We ran PET-OMat-S (machine-learned potential) on MgZn2Se2Te (space group Imm2) and found that its volume per atom is 26.8 Å^3/atom.
When Ru2PtAl3 (space group Cmmm) is calculated with r2SCAN (remark: without LO-TO splitting), the highest Γ-point phonon frequency is 353 cm^-1.
When Rb4SnGe3Sb2Bi2 (space group Cm, no. 8) is calculated with PBEsol, the K_0 is 25 GPa.
When Ba3AlO5 (space group I4/mcm) is calculated with SCAN, the density of electronic states g(E) within roughly 0.4 eV on either side of the Fermi level is 0.786 states/eV per atom.
We ran r2SCAN on SrAg2Al (space group R3m, no. 160) (on the lattice of SrAg2Zn) and found that its ab-plane electron-phonon resistivity at 300 K is 12.66 μΩ·cm, its phonon contribution to the c-axis resistivity at 300 K is 82.19 μΩ·cm, its λ_e-ph is 0.467 and its electron mean free path λ (300 K) is 7.534 nm.
We ran r2SCAN on ordered In0.6Ga0.4P (space group Imm2, no. 44) and found that its electron band mass is 0.10 m_e.
We ran SevenNet-0 (machine-learned potential) on PbSbO2F (space group P2_1/m, no. 11) and found that its lowest zone-center optical phonon frequency (negative if imaginary) is 37.72 cm^-1.
When La4Mg3Ga (space group R-3m, no. 166) (at 2 GPa) is calculated with PBEsol, the lowest zone-center optical phonon frequency (negative if imaginary) is 68.46 cm^-1.
We ran LDA on CdAsP (space group I2_12_12_1, no. 24) and found that its volume per atom is 22.5 Å^3/atom.
When Mg4Cu3AgAl4 (space group P2/m, no. 10) is calculated with SevenNet-0 (machine-learned potential), the polycrystalline shear modulus in the Voigt-Reuss-Hill approximation is 24.45 GPa, the polycrystalline Young's modulus (Hill) is 66.24 GPa, the max. Γ phonon freq. (computed cell) is 398.8 cm^-1, the ΔH_mix relative to MgCuAl (Imma) and MgAgAl (Imma) is 0.724 meV atom⁻¹, the Poisson's ratio ν_H in the Hill approximation is 0.355 and the polycrystalline longitudinal sound velocity is 5.087 km s⁻¹.
We ran r2SCAN on ZrAgZn2 (space group Fm-3m, no. 225) (remark: without LO-TO splitting) and found that its highest Γ-point phonon frequency is 212 cm^-1.
We ran PBEsol on Ga2PN (space group P4/mmm, no. 123) (+2.4% biaxial strain in the (001) plane) and found that its density of electronic states g(E) within roughly 0.2 eV on either side of the Fermi level is 0.484 states/eV per atom, its Fermi-surface average of v_F is 5.030 10⁵ m/s and its mean in-plane normal stress in the tension-positive convention is 5.558 GPa.